DFT results

RPBE//rev-vdW-DF2 gives splitting of chemisorbed CH2C into adsorbed CHC and a hydrogen adatom on Al-terminated θ-CuAl2(001) a transition-state energy relative to the adsorbed reactant of 1.49 eV. RPBE gives Pd_1 on W(211) (remark: the same calculation in r2SCAN+rVV10 missed its lab check on metal adatoms) an adsorption energy relative to the free atom (negative = bound) of -4.136 eV. optB88-vdW//rev-vdW-DF2 predicts that the reaction CHCHCHCHC(CH)O* + O* → CHCHCHCHC(C)O* + OH* on the Ir(211) surface (remark: the same calculation in rev-vdW-DF2 missed its lab check) has an activation barrier with respect to the separately adsorbed reactants of 1.63 eV. r²SCAN+rVV10//rev-vdW-DF2 gives the decomposition of surface-bound SiH3SiH2SiH2 to surface-bound SiH2SiH2 and SiH3 on silicon-terminated Mo3Si(110) (remark: the same calculation in rev-vdW-DF2 missed its lab check; an adsorbate has partly split) a transition-state energy relative to the adsorbed reactant of 0.20 eV. r²SCAN gives a Zn atom (bonded to 3 O; 3.21 Å from the defect) at an O vacancy holding one H (charge +1; as H on metal; the missing O was bonded to 1 In and 2 Ga; nearest metals In at 2.0 Å, Ga at 2.7 Å, Ga at 2.9 Å, Zn at 3.2 Å and Zn at 3.3 Å) in amorphous InGaZnO4 of low density (4.75 g/cm³) (remark: not checked against measurements; a learned potential made the glass; includes a lasting rearrangement of the glass; without the cell's charged background, about 0.2 eV higher per unit of positive charge; with the core hole its sign may differ) an initial-state chemical shift of the Zn 1s binding energy from its mean in the defect-free film of 1.19 eV and an initial-state contribution to the Zn 1s binding energy shift, referenced to the same atom with no defect present of 0.36 eV. GGA-PBEsol predicts that vacancy-compensated Ge-doped Al0.75Sc0.25N in the layered hexagonal phase, kept flat, with 12.5% Ge and 4.17% vacancies per cation site (cell and ions relaxed to zero stress, single Al28Sc12Ge6N48 SQS cell) (remark: not checked against measurements) has an energy relative to the wurtzite phase of 116.4 meV per formula unit. rev-vdW-DF2 gives one bromine atom incorporated on the aluminum sublattice in the outermost plane of the aluminum-terminated (110) face of Al3Ta (relaxed Br position: off-site) (remark: this method missed its lab check on pure metals) a ΔE for host + HBr(g) → host with Br replacing one Al + ½ H2(g) + Al(s) of -0.40 eV and a segregation energy relative to the equivalent site 5.3 Å below the surface (negative if this site is favored) of -3.95 eV. DLPNO-CCSD(T)/CBS//B3LYP-D4 plus ωB97M-V/SMD solvation predicts that Si-Si bond cleavage in SiH2(OH)-SiH2SiH3 (a cluster model of silicon) by F⁻ in aqueous solution (3 extra explicit H2O, [etchant] = 1 M, associative pathway) (remark: this method missed its lab check; the change with temperature is unreliable) has a log10 of the reaction rate per bond in 1/s from the Eyring equation at 80 °C with 1 M etchant of 3.3. binary-encounter-Bethe (BEB) theory on Hartree-Fock orbitals with an ωB97M-V threshold gives gaseous CoHCl (name: chlorohydridocobalt) (remark: not checked against measurements; Hartree-Fock's electronic state may differ from DFT's) an electron-impact TICS at 12 eV of 0.105 Å², an electron-impact TICS at 15 eV of 1.14 Å², an electron-impact TICS at 20 eV of 2.79 Å², an electron-impact TICS at 30 eV of 4.89 Å², an electron-impact TICS at 50 eV of 6.50 Å² and an electron-impact TICS at 70 eV of 6.79 Å². optB88-vdW//rev-vdW-DF2 predicts that Sc(CH3CH(CH2)CH3)Cl2 adsorbed on Al/Sc-terminated Al3Sc(111) (remark: the same calculation in rev-vdW-DF2 missed its lab check) has an E_f (vs. Sc(s), CH4(g), HCl(g), H2(g)) of -3.26 eV. r²SCAN predicts that H at an interstitial site in a-Ga2O3 (Ga–H configuration (1.49 Å), 2.08 Å between H and the closest O, charge state q = -1) (remark: a learned potential made the glass; this method's wavenumbers just missed their lab check) has a maximum harmonic vibrational wavenumber of H of 2258 cm⁻¹ and a q_Bader(H) of -0.29 e. r²SCAN predicts that a Zn atom (bonded to 4 O at 1.90 to 2.01 Å) in a-In–Ga–Zn–O with cation ratio In:Ga:Zn = 5:1:6 (defect-free, melt-quenched sample 2) (remark: such values missed their lab check; a learned potential made the glass) has a zinc-67 quadrupolar coupling C_Q of 14.7 MHz and an electric-field-gradient (EFG) asymmetry η of 0.37. r²SCAN + SOC + Boltzmann transport with a constant mean free path predicts that Y3Cu4Sn4 in Immm (r2SCAN structure, axes a < b < c) (remark: not checked against measurements) has a three-axis-averaged transverse orbital Δρ/ρ(0) at Bℓ = 100 T nm (ℓ the mean free path) of 1.6 %, a three-axis-averaged transverse orbital Δρ/ρ(0) at Bℓ = 1000 T nm (ℓ the mean free path) of 41 %, a longitudinal orbital MR ratio [ρ(B) − ρ(0)]/ρ(0) at Bℓ = 100 T nm, three-axis mean of 0.47 % and a longitudinal orbital MR ratio [ρ(B) − ρ(0)]/ρ(0) at Bℓ = 1000 T nm, three-axis mean of 10 %. r²SCAN+rVV10 gives the reaction P=O + NH3 → P(NH2)-OH of one molecule with one P=O bond in Si28B6P4O75 model of BPSG with three B and two P for every 14 Si (at one 1.45 Å bond picked for a low transition state, with the attacked P bonded to O at 1.45, O at 1.56, O at 1.57 and O at 1.58 Å, and the double bond's O to P at 1.45 Å, the 1st of 2 such, at the transition state) (remark: the glass is a bond-switching model) a q_Bader(attacked P) of 3.70 e, a double-bond O Bader charge of -1.41 e, an AIM charge on the nitrogen atom from the reactant molecule of -1.46 e and an atoms-in-molecules (AIM) net charge of the transferred hydrogen of 0.59 e. DD-r²SCAN + one-dimensional multiphonon theory with HSE06 coupling predicts that interstitial C in zinc-blende SiGe in F-43m (an ordered alloy, net spin 1 μB at charge +1 and 0 μB at charge 0) (remark: such values missed their lab check badly, and real capture can be far faster) has a direct non-radiative multiphonon capture cross-section for holes at 300 K, defect initially in charge state 0 of 2.1e-15 cm². r²SCAN on r²SCAN+rVV10 geometries predicts that an N atom (in C12H31MoN4; bonded to C and Mo) of the adsorbed product of the step O-H* + Mo(NtBu)2(NMe2)2 → O-Mo(NtBu)(NHtBu)(NMe2)2* on α-cristobalite SiO2(101) with 4.9 single silanols per nm² (coverage 0.61 per nm²) (remark: the product may have lower forms) has a ground-state q_Bader(N) of -1.06 e, a Bader charge of N with the core hole (hole charge included) of -1.03 e and a Bader electron gain ΔN of the adsorbate in response to core ionization (overestimates the transferred charge) of 0.18. B3LYP-D4/C-PCM with no outer waters gives [VF4(H2O)2] (solvent: water) (spin-1/2 octahedral complex) an O-H bond distance (most positive H) of 0.972 Å, a zero point energy E_ZP of 153.1 kJ mol⁻¹ and a coordination number of V of 6. ωB97M-V//ωB97X-D3(BJ) gives the gas-phase dissociation VI3⁺ → VI2 + I⁺ (remark: not checked against measurements; includes a large, rough spin-orbit shift; unsure, as CCSD(T) disagrees) a reaction energy for dissociation at 0 K of 3.34 eV. r²SCAN on r²SCAN+rVV10 geometries gives Zr replacing Ti at the 180° (110) DW in tetragonal-phase PbTiO3 (a and b constrained to SrTiO3 substrate values, total defect charge q = 0, defect at x, y, z = (0.5, 0.5, 0.5) in the non-polar parent phase cell, one per 91 Å² of wall area) (remark: not checked against measurements) an energy barrier for the DW to step through the point defect, easy direction of motion of 0.121 eV, an energy barrier for the DW to step through the point defect, hard direction of motion of 0.121 eV, an overall energy barrier for the domain wall to pass the defect, easier direction of 0.444 eV, an overall migration barrier of the domain wall past the defect in the harder direction of 0.444 eV and a domain-wall motion barrier without the defect, for the same wall area of 0.353 eV. scalar-relativistic Hartree-Fock gives an isolated pair of neutral Sb and Ba atoms (lowest electronic state found, relative to the separate atoms) (remark: not checked against measurements) a two-body interaction energy at 0.35 Å separation of 10160.9 eV, a two-body interaction energy at 0.4 Å separation of 7113.0 eV, a two-body interaction energy at 0.45 Å separation of 5105.5 eV, a two-body interaction energy at 0.5 Å separation of 3761.5 eV, a two-body interaction energy at 0.6 Å separation of 2092.6 eV and a two-body interaction energy at 0.7 Å separation of 1260.9 eV. r²SCAN predicts that an H atom (of a hydroxyl; nearest O at 0.971 and 2.15 Å; its O has Zn at 2.03 Å (which has 4 O), Zn at 2.17 Å (3 O), In at 2.22 Å (6 O)) at interstitial H (charge -1; as a hydroxyl; nearest metals Zn at 2.3 Å, Zn at 2.4 Å, In at 2.5 Å, Zn at 2.8 Å and Zn at 3.1 Å) in a-In–Ga–Zn–O with cation ratio In:Ga:Zn = 1:1:2 (remark: such values missed their lab check, which had only other elements; a learned potential made the glass; metals trap two of the electrons, and in HSE06 such forms are almost never as stable as charge +1) has a ²H quadrupole coupling constant C_Q of 0.286 MHz and an electric-field-gradient (EFG) asymmetry η of 0.03. BEEF-vdW + harmonic transition-state theory on rescaled rev-vdW-DF2 geometries and vibrations predicts that F ingress at the Si-terminated (111) face of TiSi2 (C54) (axes a < b < c, the most weakly bound atom of an adsorbed layer of 10.3 F atoms/nm² (7 per cell), with the others left on the surface, from its most stable site on the surface to that up to 2.15 Å deep) (remark: not checked against measurements; the clean surface is partly reconstructed; the layer reconstructs the surface, and other reconstructions may be lower; a whole plane shifted sideways, so it may depend on the slab's size; the saddle leads to a state with a displaced host atom) has a common logarithm of the first-order rate constant (s⁻¹) at 200 °C of -32.5, a common logarithm of the first-order rate constant (s⁻¹) at 300 °C of -24.5 and a common logarithm of the first-order rate constant (s⁻¹) at 400 °C of -19.0. rev-vdW-DF2 on r²SCAN+rVV10 geometries predicts that the reaction Si-O + NH3 → Si-NH2 + H-O of one molecule with one Si-O bond in amorphous SiO2 containing one OH for every six silicon atoms (simulated as Si36O75H6) (single typical site: bond length 1.61 Å, Si under attack with 4 O neighbors, departing O with 2 Si neighbors and a bond angle of 134°) (remark: barely checked against measurements; the glass is a bond-switching model; probably about 0.2 eV too low, to judge by coupled cluster on molecules) has an E_TS (vs. free gas + empty glass) of 1.70 eV and an activation barrier ΔE‡ referenced to the molecule's most stable precursor state at the bond of 2.03 eV. PBE0-D3(BJ)//ωB97X-D3(BJ) gives dissociative electron attachment to gas-phase CdF2 yielding F⁻ and CdF (remark: not checked against measurements) an E_th (thermochemical, 0 K) of 1.07 eV. rev-vdW-DF2 predicts that the reaction cyclo[CH2CH2CHCHCH2CHCHCH]* + O* → cyclo[CH2CHCHCHCH2CHCHCH]* + OH* on Rh(111) (remark: this method missed its lab check; a lower path, on which other bonds change too, may exist) has an activation barrier with respect to the separately adsorbed reactants of 1.20 eV. DD-PBE0 on HSE06 geometries predicts that the Ge_{N} defect in β-silicon nitride in P63/m (defect charge 0, S = 1/2, N position (3 × Si, d_avg = 1.73 Å), ~C3h point symmetry) (remark: this charge is never the stable one) has a spin population summed over all Ge atoms of 0.54 electrons, a spin population summed over all N atoms of 0.34 electrons and a spin population summed over all Si atoms of 0.12 electrons. DD-PBE0 on r²SCAN+rVV10 geometries predicts that rutile-structured TiO2 with 2 yttrium substituted for titanium and 1 missing oxygen atom per 8 formula units (most stable candidate in the search, (101) layer of P1 symmetry locked in plane to the RuO2 lattice) (remark: not checked against measurements; the rutile cell is partly reconstructed) has a computed band-gap energy of 4.22 eV. r²SCAN+rVV10 gives an inhibitor layer of butylphosphonic acid (bound by BuPO3H2 + OH* → PC4H10O3* + H2O) on amorphous MoO3 with 4.1 OH per nm² (a model of molybdenum's native oxide) (1.46 nm² cell) (remark: this method missed its lab check on layers' densities and losses; one patch of a glass that a learned potential made; sensitive to the site; some protons have moved) a reaction energy per molecule for raising the grafting density from 0 to 0.7 nm⁻² of -0.97 eV, a reaction energy per molecule for raising the grafting density from 0.7 to 1.4 nm⁻² of -0.80 eV, a reaction energy per molecule for raising the grafting density from 1.4 to 2 nm⁻² of -1.12 eV, a reaction energy per molecule for raising the grafting density from 2 to 2.7 nm⁻² of -0.22 eV and a reaction energy per molecule for raising the grafting density from 2.7 to 3.4 nm⁻² of -0.87 eV. HSE06+D3(BJ)//r²SCAN+rVV10 predicts that a 4-atom W cluster adsorbed on Si(111) whose top Si atoms each carry one CH3 (most favorable adsorption geometry found, cluster unreacted with the surface) (remark: the same calculation in r2SCAN+rVV10 missed its lab check; rests on an intact structure that is metastable against reacting with the surface) has a cluster binding energy per atom vs. separated adatoms on the surface (positive = bound) of 2.98 eV, a binding energy per atom relative to free atoms (positive = bound) of 3.36 eV and a splitting energy into 2-atom + 2-atom adsorbed clusters of 5.11 eV. r²SCAN+rVV10 predicts that AlMe2Cl adsorbed on bare NiSi(010), in the setting Pnma, whose b is the shortest axis (molecular adsorption, coverage 0.89 nm⁻²) (remark: the thin slab distorts; the surface is metastable, as it has a lower form; at best metastable, as a reacted form is lower in r2SCAN+rVV10) has a surface preparation energy (distortion to the adsorption geometry) of 0.21 eV, a deformation energy of the adsorbate of 1.69 eV, an interaction energy of the strained adsorbate and surface in the distortion/interaction analysis of -3.78 eV and a change in nonlocal dispersion energy on adsorption of -0.45 eV. LAK + Boltzmann transport with a constant mean free path gives CrGa4 in Im-3m (r2SCAN structure) (remark: the same calculation in r2SCAN missed its lab check; the mean Hall coefficient's sign depends on the scattering that is assumed; may not be converged) a single-band carrier concentration at 295 K from the absolute value of the mean R_H of 0.109 ×10²² cm⁻³ and a Hall mobility μ_H at 295 K per nanometer of mean free path of 4.91 cm²/Vs. DD-RSH-CAM predicts that the Na_{i} defect in monoclinic hafnium oxide (remark: a lower state may be missing; the carriers may be the host's own; this method missed its lab check on levels) has a ZPL position for hole capture by a center of charge 0 of 6.20 eV, a d_FC (hole capture, initial charge state 0) of 1.02 eV, a ⟨ħω⟩ (h⁺ capture, initial q = 0) of 66 meV, a lower-bound Huang-Rhys factor for capture of a hole by the defect with charge 0 of 15.4, a classical hole capture barrier from the configuration coordinate diagram (initial charge 0) of 6.55 eV and an emission peak energy for radiative hole capture in charge state 0 of 5.18 eV.